DFT results

Formula	Functional	Remark	log10(k_d/s⁻¹) for desorption at 200 °C	log10(k_d/s⁻¹) for desorption at 300 °C	log10(k_d/s⁻¹) for desorption at 400 °C
Cl adatom on Si-terminated NbSi₂(10-12)	detailed balance with unit sticking on RPBE//rev-vdW-DF2	the same calculation in rev-vdW-DF2 missed its lab check on binding energies	-19.4	-13.5	-9.4
SiF₂I₂ on Si-terminated C54-TiSi₂(111)	detailed balance with unit sticking on optB88-vdW//rev-vdW-DF2	the same calculation in rev-vdW-DF2 missed its lab check on binding energies	11.5	12.4	13.0
Ir(211) with adsorbed CF₂CO	detailed balance with unit sticking on RPBE//rev-vdW-DF2	the same calculation in rev-vdW-DF2 missed its lab check on binding energies	-2.9	0.9	3.6
H₂O on Si-terminated NiSi₂(111)	detailed balance with unit sticking on optB88-vdW//rev-vdW-DF2	the same calculation in rev-vdW-DF2 missed its lab check on binding energies	12.9	13.1	13.3
HI on Al-terminated Al₃Ta(110)	detailed balance with unit sticking on rev-vdW-DF2	this method missed its lab check on binding energies; some starts fell apart, so it may be short-lived	11.5	11.9	12.2
BH2OC(CH3)(CHC(CH3)(O)) adsorbed on Mo(321)	detailed balance with unit sticking on RPBE//rev-vdW-DF2	the same calculation in rev-vdW-DF2 missed its lab check on binding energies	-1.3	2.2	4.7
AlH₂I on Al-terminated θ-CuAl₂(001)	detailed balance with unit sticking on optB88-vdW//rev-vdW-DF2	the same calculation in rev-vdW-DF2 missed its lab check on binding energies	-2.0	1.3	3.6
SiH₃N(C(CH₃)(NCH₃))(CH₃)(ad) on the (100) face of delta-phase Ni₂Si ending in a layer of Ni (b axis shortest, c axis longest)	detailed balance with unit sticking on RPBE//rev-vdW-DF2	the same calculation in rev-vdW-DF2 missed its lab check on binding energies; some starts fell apart, so it may be short-lived	4.5	7.2	9.0
adsorbed CH₃OH on the Al-terminated γ-TiAl(110) surface	detailed balance with unit sticking on rev-vdW-DF2	this method missed its lab check on binding energies	9.0	10.1	10.9
SiCl3OC(CH3)(CHC(CH3)(O)) adsorbed on Ru/Si-terminated CsCl-type RuSi(110)	detailed balance with unit sticking on optB88-vdW//rev-vdW-DF2	the same calculation in rev-vdW-DF2 missed its lab check on binding energies; a lower, chelated state may have been missed	6.0	8.4	10.0
I2 on Si-terminated CoSi₂(111)	detailed balance with unit sticking on r2SCAN+rVV10//rev-vdW-DF2	the same calculation in rev-vdW-DF2 missed its lab check on binding energies; some starts fell apart, so it may be short-lived	3.2	5.3	6.7
W(110) with adsorbed BH₂Br	detailed balance with unit sticking on optB88-vdW//rev-vdW-DF2	the same calculation in rev-vdW-DF2 missed its lab check on binding energies	-13.3	-8.0	-4.3